{"formula": "Na5H4Cl", "sg": "Immm", "xc": "SevenNet-0 (machine-learned potential)", "formation energy [eV/atom]": -0.5}
{"formula": "monoclinic double perovskite Sr2CrSbO6", "sg": "C2/m", "xc": "DFT (PBEsol)", "volume [Å³/atom]": 12}
{"formula": "LaYCuZn", "sg": "P4mm", "xc": "N12", "volume [Å³/atom]": 23}
{"formula": "Ti4Se5", "sg": "I4/m", "xc": "hybrid DFT (HSE06)", "density of states within about 0.2 eV of the Fermi level [states/eV per atom]": 0.520}
{"formula": "Sr4GeTeI2", "sg": "P2/m", "case": "+1.5% uniaxial strain along [100]", "xc": "hybrid DFT (HSE06)", "calculated smallest direct gap [eV]": 0.712, "energy relative to the unstrained cell [meV/atom]": 0.110, "uniaxial stress, positive in tension [GPa]": 0.535}
{"formula": "antifluorite K2O", "sg": "Fm-3m", "xc": "rMGGAC", "calculated band gap [eV]": 2.4}
{"formula": "SrPtSi3", "sg": "I4mm", "xc": "DFT (r2SCAN)", "resistivity from phonons at 300 K (in the basal plane) [μΩ cm]": 20.76, "resistivity from phonons at 300 K (along c) [μΩ cm]": 30.45, "electron-phonon coupling constant λ": 0.508, "electrons' mean free path at 300 K [nm]": 7.666}
{"formula": "CsInH4", "sg": "F-43m", "xc": "RPA@r²SCAN", "formation energy [eV/atom]": -0.1}
{"formula": "TiIrCdAl", "sg": "F-43m", "xc": "rVV10", "lowest optical phonon at the zone centre (negative if imaginary) [cm⁻¹]": 102.3}
{"formula": "Mg3Zn2S3Se2", "sg": "R3m", "case": "at 3 GPa", "xc": "DFT (PBEsol)", "remark": "without LO-TO splitting", "highest zone-center phonon frequency [cm-1]": 400}
{"formula": "A15 V3Ge", "case": "-1.5% uniaxial strain along [001], other dimensions held", "xc": "DFT (PBEsol)", "density of states within about 0.2 eV of the Fermi level [states/eV per atom]": 1.493, "energy relative to the unstrained cell [meV/atom]": 1.532, "uniaxial stress, positive in tension [GPa]": -3.829}
{"formula": "EuMoCoP2", "sg": "I-4m2", "xc": "LDA+U", "density of states within about 0.2 eV of the Fermi level [states/eV per atom]": 0.739, "spin polarisation near the Fermi level [%]": 5.41, "largest spin moment on one atom [μB]": 6.704}
{"formula": "AgYAl4", "sg": "Immm", "case": "on the lattice of MgYAl4", "xc": "DFT (PBEsol)", "density of states within about 0.2 eV of the Fermi level [states/eV per atom]": 0.435, "Drude plasma energy (mean over directions) [eV]": 4.998, "resistivity times mean free path, ρλ (mean over directions) [10⁻¹⁶ Ω m²]": 13.76}
{"formula": "Ca2O2Cl3", "sg": "C2/m", "xc": "MACE-MPA-0 (machine-learned potential)", "remark": "doubtful: it relaxed to a cell whose proportions differ from the given one's by over 8%", "formation energy [eV/atom]": -2.1}
{"formula": "InAl2N3", "sg": "Imm2", "case": "+3.6% biaxial strain in the (001) plane", "xc": "revPBE0", "calculated smallest direct gap [eV]": 3.665}
{"formula": "B2 RhGa", "sg": "Pm-3m", "xc": "HSE12s", "density of states within about 0.2 eV of the Fermi level [states/eV per atom]": 0.249, "mean Fermi velocity [10⁵ m/s]": 6.743}
{"formula": "Hf4O", "sg": "Pm-3m", "xc": "DFT (PBEsol)", "remark": "without LO-TO splitting", "highest zone-center phonon frequency [cm-1]": 465}
{"formula": "AlZn3", "sg": "R-3m", "case": "+3% biaxial strain in the (0001) plane, other dimensions held", "xc": "hybrid DFT (HSE06)", "remark": "doubtful: it relaxed to a cell whose proportions differ from the given one's by over 8%", "calculated band gap [eV]": 0.0}
{"formula": "V3Mo3N4", "sg": "P4mm", "xc": "PET-OMat-S (machine-learned potential)", "bulk modulus [GPa]": 278}
{"formula": "AgAlTe2", "sg": "P42/m", "xc": "vdW-DF3-opt1", "mean electron effective mass [m_e]": 0.69}
{"formula": "SrAgSi", "sg": "P63/mmc", "xc": "DFT (r2SCAN)", "remark": "without LO-TO splitting", "highest zone-center phonon frequency [cm-1]": 281}
{"formula": "W3P", "sg": "Pm-3n", "xc": "r²SCAN+SOC", "volume [Å³/atom]": 15}
{"formula": "Ca2CdSeO6", "sg": "R3", "case": "on the lattice of Ca2CdTeO6", "xc": "DFT (r2SCAN)", "mean distance to the nearest neighbour [Å]": 1.986, "mean distance from the Se site to its 6 nearest neighbours [Å]": 1.842}
{"formula": "ordered AlP0.75Sb0.25", "sg": "Amm2", "xc": "GFN1-xTB (tight binding)", "volume [Å³/atom]": 22}